Simulation summary

CrSbBr$_6$ (space group C2) / r2SCAN+U+rVV10 / shortest Cr–Br bond length 2.52 Å / shortest Sb–Br bond length 2.79 Å
In$_2$USnSe$_4$ (indium uranium tin selenide) (space group P2/m) / r2SCAN+rVV10 / shortest U–Se bond length 2.80 Å / shortest Sn–Se bond length 2.98 Å / shortest In–Se bond length 3.16 Å
V$_5$Ge$_3$ (vanadium germanide) (space group P6$_3$/mcm) / DFT (r2SCAN) / shortest V–Ge bond length 2.49 Å / distance between nearest vanadium atoms 2.49 Å
Ti$_8$PtCu$_3$ intermetallic (space group P4/mmm) / DFT (r2SCAN) / shortest Ti–Cu bond length 2.68 Å / shortest Ti–Pt bond length 2.77 Å
Y$_8$Si$_3$Te$_3$S (space group R$\bar{3}$m) / r2SCAN+rVV10 / shortest Y–Si bond length 2.83 Å / shortest Y–S bond length 2.89 Å / shortest Y–Te bond length 3.09 Å
LiTl$_2$LaCl$_6$ (lithium thallium lanthanum chloride) (space group P2$_1$/c) / r2SCAN+rVV10 / shortest Li–Cl bond length 2.55 Å / shortest La–Cl bond length 2.77 Å / shortest Tl–Cl bond length 3.18 Å
CdBeTe$_2$ (cadmium beryllium telluride) (space group P$\bar{4}$m2) / r2SCAN+rVV10 / shortest Be–Te bond length 2.49 Å / shortest Cd–Te bond length 2.79 Å
YScAuZn (space group F-43m) / DFT (r2SCAN) / shortest Sc–Au bond length 3.01 Å / shortest Y–Au bond length 3.01 Å / shortest Y–Zn bond length 3.01 Å
K2TeO2F4 (space group I4/m) / DFT (r2SCAN) / shortest Te–O bond length 1.81 Å / shortest Te–F bond length 1.94 Å / shortest K–F bond length 2.82 Å
Ca3LaGa4 (space group P4/mmm) / DFT (r2SCAN) / shortest Ca–Ga bond length 3.15 Å / shortest La–Ga bond length 3.23 Å
Y$_2$RhPt$_3$Ge$_4$ (yttrium rhodium platinum germanide) (space group P$\bar{4}$m2) / DFT (r2SCAN) / shortest Pt–Ge bond length 2.43 Å / shortest Rh–Ge bond length 2.50 Å / shortest Y–Ge bond length 3.15 Å
C$_{18}$H$_{30}$Cl$_2$O$_2$P$_2$PtS$_2$ (space group P$\bar{1}$) / r2SCAN+rVV10 / shortest H–O bond length 0.98 Å / shortest H–C bond length 1.08 Å / distance between nearest carbon atoms 1.37 Å / shortest P–O bond length 1.61 Å / shortest C–S bond length 1.72 Å / shortest H–Cl bond length 2.11 Å
CaLaCuSi$_3$ (calcium lanthanum copper silicide) (space group Fmmm) / DFT (r2SCAN) / shortest Cu–Si bond length 2.28 Å / shortest Ca–Si bond length 3.19 Å / shortest La–Si bond length 3.20 Å
AgPd$_2$F$_{11}$ (silver palladium fluoride) (space group Ibam) / r2SCAN+rVV10 / shortest Pd–F bond length 1.84 Å / shortest Ag–F bond length 2.02 Å
Ba4Ru3OsO12 (space group R-3m) / DFT (r2SCAN) / shortest Os–O bond length 1.95 Å / shortest Ru–O bond length 1.99 Å / shortest Ba–O bond length 2.77 Å
KCu4Se3 (space group P4/mmm) / DFT (r2SCAN) / shortest Cu–Se bond length 2.41 Å / shortest K–Se bond length 3.43 Å
Y$_6$OsO$_{12}$ (yttrium osmium oxide) (space group R$\bar{3}$) / DFT (r2SCAN) / shortest Os–O bond length 1.94 Å / shortest Y–O bond length 2.19 Å
Ba$_2$MgAu$_4$Zn$_3$ intermetallic (space group P$\bar{4}$m2) / DFT (r2SCAN) / shortest Au–Zn bond length 2.65 Å / shortest Mg–Au bond length 2.73 Å / shortest Ba–Au bond length 3.43 Å
Cu$_2$Ag$_3$ intermetallic (space group P4/nmm) / DFT (r2SCAN) / distance between nearest copper atoms 2.46 Å / shortest Cu–Ag bond length 2.69 Å / distance between nearest silver atoms 2.89 Å
Ti$_2$Co$_2$BiSb (titanium cobalt bismuth antimonide) (space group Pm) / DFT (r2SCAN) / shortest Ti–Co bond length 2.47 Å / shortest Co–Sb bond length 2.52 Å / shortest Co–Bi bond length 2.57 Å
Pt$_3$CuZn intermetallic (space group C2/c) / DFT (r2SCAN) / shortest Pt–Cu bond length 2.63 Å / shortest Pt–Zn bond length 2.65 Å
K$_2$PbSc$_2$O$_6$ (potassium lead scandium oxide) (space group C2/m) / DFT (r2SCAN) / shortest Sc–O bond length 2.12 Å / shortest Pb–O bond length 2.17 Å / shortest K–O bond length 2.72 Å
CdPdO$_3$ (cadmium palladium oxide) (space group R$\bar{3}$) / DFT (r2SCAN) / shortest Pd–O bond length 2.00 Å / shortest Cd–O bond length 2.18 Å
Gd$_2$OsB$_6$ (gadolinium osmium boride) (space group Pbam) / DFT (r2SCAN) / distance between nearest boron atoms 1.73 Å / shortest Os–B bond length 2.35 Å / shortest Gd–B bond length 2.63 Å
HfPdAs$_2$ (hafnium palladium arsenide) (space group P4/nmm) / DFT (r2SCAN) / shortest Pd–As bond length 2.60 Å / distance between nearest arsenic atoms 2.74 Å / shortest Hf–As bond length 2.85 Å
SrPt (space group P63/mmc) / DFT (r2SCAN) / distance between nearest platinum atoms 2.71 Å / shortest Sr–Pt bond length 3.11 Å
Ba$_4$In$_2$F (barium indium fluoride) (space group I4/mmm) / DFT (r2SCAN) / shortest Ba–F bond length 2.74 Å / shortest Ba–In bond length 3.49 Å
Sr$_2$RhAu$_3$Ga$_4$ intermetallic (space group P$\bar{4}$m2) / DFT (r2SCAN) / shortest Au–Ga bond length 2.55 Å / shortest Rh–Ga bond length 2.55 Å / shortest Sr–Au bond length 3.33 Å
LiAc$_4$AgO$_8$ (lithium actinium silver oxide) (space group Cmmm) / DFT (r2SCAN) / shortest Ag–O bond length 2.04 Å / shortest Li–O bond length 2.14 Å / shortest Ac–O bond length 2.47 Å
YSc$_2$Cu$_4$Ge$_4$ (yttrium scandium copper germanide) (space group Immm) / DFT (r2SCAN) / shortest Cu–Ge bond length 2.44 Å / shortest Sc–Ge bond length 2.86 Å / shortest Y–Ge bond length 2.90 Å
AlMgIO$_6$ (space group P$\bar{3}$1c) / DFT (r2SCAN) / shortest I–O bond length 1.88 Å / shortest Al–O bond length 1.90 Å / shortest Mg–O bond length 2.15 Å
Ti3Pd2In3 (space group Immm) / DFT (r2SCAN) / shortest Ti–Pd bond length 2.76 Å / shortest Pd–In bond length 2.77 Å / distance between nearest titanium atoms 3.00 Å / distance between nearest indium atoms 3.01 Å